Crystal, Case, Functional, Remark, "Shift of the vacuum level from the unmodified surface, relative to the potential deep in the slab [eV]"
N/InP(110) with 1.4 N atoms nm⁻² adsorbed on the originally clean surface, in-plane supercell area: 1.47 nm2, rev-vdW-DF2//r2SCAN+rVV10, "a rebuilt layer, which a real surface needn't reach; r2SCAN+rVV10 missed its lab check on level shifts; this coverage is unstable against its neighbours, or a lower structure was missed", 0.29
"β-Si3N4(10-10) terminated by 4.5 NH2 and 4.5 NH per nm², after substitution of 3.0 NH2 per nm² by Cl", in-plane supercell area: 1.32 nm2, RPBE//r2SCAN+rVV10, -, 1.06